First-principles data

Task: estimate the HSE03 result for cubic strontium hafnium lead oxide Sr$_2$HfPbO$_6$ (space group #225) (at a pressure of 5 GPa).
Answer: calculated energy band gap 4.39 eV

Task: estimate the PBE result for monoclinic ordered Cd$_2$P$_3$I$_{0.5}$Cl$_{0.5}$ (space group #5) (biaxially strained by +1.6% in the (010) plane).
Answer: reciprocal of the direction-averaged inverse hole effective mass 0.555 m0, strain energy E$_s$ 2.336 meV per atom and direction-averaged in-plane stress σ$_{ip}$ (positive for tension) 1.103 GPa

Task: estimate the PBEsol result for cubic ordered Si$_{0.125}$Ge$_{0.875}$ (space group #215).
Answer: shear modulus (VRH average) 49.91 GPa, aggregate Young's modulus Y (VRH) 121.6 GPa, c$_{11}$ 121.2 GPa, c$_{12}$ 47.21 GPa, c$_{44}$ 61.02 GPa and isotropic Poisson ratio (VRH) 0.218

Task: estimate the PET-MAD-S 1.6 (machine-learned potential) result for trigonal niobium molybdenum nitride NbMoN$_2$ (space group #164) (biaxially strained by +2.4% in the (10$\bar{1}$0) plane).
Answer: strain energy E$_s$ 22.07 meV per atom and direction-averaged in-plane stress σ$_{ip}$ (positive for tension) 14.28 GPa

Q: What does PBE give for In3NPAs (space group P3m1) (+1.5% biaxial strain in the (0001) plane)?
A: The D(E) averaged from about 0.2 eV below to about 0.2 eV above E$_F$ is 0.113 states/eV per atom, the strain energy E$_s$ is 3.586 meV per atom and the direction-averaged in-plane stress σ$_{ip}$ (positive for tension) is 1.643 GPa.

Task: estimate the r2SCANh result for orthorhombic GeSi$_2$ (space group #44) (at a pressure of 1 GPa).
Answer: calculated energy band gap 1.19 eV

Q: What does PBEsol+SOC give for rhombohedral PbSiGe$_2$ (space group #160) (keeping the SnSiGe$_2$ lattice)?
A: The D(E) averaged from about 0.2 eV below to about 0.2 eV above E$_F$ is 0.135 states/eV per atom.

Task: estimate the r2SCAN result for Hf4WSi5 (space group R-3m) (at 9 GPa).
Answer: V/N 17.2 Å³/atom

Q: What does PBE0@PBE give for trigonal BiSbTe$_2$ (space group #156) (remark: doubtful: the step to a band edge, which was taken from another method's bands, may not hold here)?
A: The calculated minimum direct band gap is 0.447 eV.

Q: What does PBE+D3(BJ) give for trigonal TaWS$_2$Se$_2$ (space group #156)?
A: The V/N is 19.3 Å³/atom.

Q: What does PET-OMAD-S (machine-learned potential) give for orthorhombic ordered InP$_{0.5}$As$_{0.5}$ (space group #31) (remark: without LO-TO splitting)?
A: The highest-frequency Γ mode without LO–TO splitting is 317 cm-1.

Task: estimate the PW91 result for Al3InN4 (space group Cmmm) (remark: doubtful: it includes the strain energy of another functional's geometry).
Answer: formation energy -0.72 eV atom⁻¹

Q: What does r2SCAN give for orthorhombic lead germanide Pb$_3$Ge$_5$ (space group #21)?
A: The V/N is 24.0 Å³/atom.

Task: estimate the LDA result for monoclinic ordered Pb$_3$HgS$_{1.5}$Se$_{2.5}$ (space group #6).
Answer: calculated energy band gap 0.77 eV

Task: estimate the LAK result for cubic perovskite CsPbBr$_3$ (+1.5% axial strain in the [110] direction) (remark: doubtful: the result may have an error that comes from the set-up or the analysis).
Answer: conduction-band effective mass 0.27 m0

Q: What does PBE give for YZr2Ni3Al3 (space group Cm)?
A: The theoretical density is 5.817 g/cm3, the mean NN distance is 2.585 Å, the lattice parameter a is 13.94 Å, the unit-cell parameter b is 7.144 Å, the c is 6.994 Å and the β (conventional cell) is 120.0 deg.

Q: What does PBE give for cubic ordered In$_{0.5}$Ga$_{0.5}$Sb (space group #216)?
A: The theoretical density is 5.334 g/cm3, the mean NN distance is 2.752 Å and the lattice parameter a is 12.87 Å.

Q: What does HSE03 give for monoclinic hafnium titanium sulfide Hf$_2$TiS$_6$ (space group #12)?
A: The calculated minimum direct band gap is 1.045 eV.

Task: estimate the rVV10 result for tetragonal tin magnesium oxide Sn$_3$MgO$_4$ (space group #99).
Answer: reciprocal of the direction-averaged inverse hole effective mass 0.961 m0

Q: What does PBE+D3(BJ) give for hexagonal ruthenium bromide RuBr$_3$ (space group #193) (biaxially strained by -1.2% in the (0001) plane)?
A: The D(E) averaged from about 0.2 eV below to about 0.2 eV above E$_F$ is 0.727 states/eV per atom, the strain energy E$_s$ is 1.193 meV per atom and the direction-averaged in-plane stress σ$_{ip}$ (positive for tension) is -0.448 GPa.

Q: What does PBE give for Sc3Ga2Al3N8 (space group P3m1) (on the lattice of In3Ga2Al3N8)?
A: The mean NN distance is 1.994 Å and the average Sc-site bond length (4 nearest neighbors) is 2.090 Å.

Task: estimate the HSE03 result for monoclinic tantalum vanadium oxide Ta$_3$VO$_{10}$ (space group #6) (+3.6% (001) biaxial strain, out-of-plane dimension fixed).
Answer: calculated minimum direct band gap 2.739 eV

Task: estimate the PBEsol result for CaLa2S4 (space group I-42d) (-1% biaxial strain in the (001) plane) (remark: without LO-TO splitting).
Answer: highest-frequency Γ mode without LO–TO splitting 293 cm-1

Task: estimate the LDA result for hexagonal palladium germanide Pd$_2$Ge (space group #194).
Answer: D(E) averaged from about 0.2 eV below to about 0.2 eV above E$_F$ 0.578 states/eV per atom

Task: estimate the LDA result for trigonal niobium titanium aluminum carbide NbTiAlC (space group #156) (remark: doubtful: it includes the strain energy of another functional's geometry).
Answer: ΔE relative to the P$\bar{3}$m1 configuration -9.493 meV per atom

Q: What does rev-vdW-DF2 give for monoclinic ZnC$_2$S$_4$ (space group #14) (-1.5% axial strain in the [001] direction)?
A: The V/N is 18.3 Å³/atom.

Task: estimate the PBE0 result for cubic BaPbZrSnO$_6$ (space group #216).
Answer: calculated minimum direct band gap 5.191 eV

Task: estimate the LDA result for tetragonal Ag$_4$AsI (space group #139).
Answer: V/N 21.3 Å³/atom

Task: estimate the TPSS result for GeSiO4 (space group I41md).
Answer: calculated minimum direct band gap 3.532 eV

Task: estimate the EAM (force field) result for rhombohedral Zr$_2$FeCu$_3$ intermetallic (space group #166).
Answer: minimum optical phonon frequency ω$_{min}$ at the Γ point (imaginary modes negative) 101.1 cm-1

Task: estimate the PBE+D3(BJ) result for hexagonal BiTeCl (space group #186) (biaxially strained by +1.6% in the (0001) plane) (remark: doubtful).
Answer: ε$_∞$ (isotropic average) 9.565 and direction-averaged n(0) 3.093

Q: What does GW (G0W0@PBE) give for trigonal lanthanum yttrium oxide LaYO$_3$ (space group #156) (biaxially strained by -3.6% in the (0001) plane)?
A: The calculated minimum direct band gap is 6.091 eV.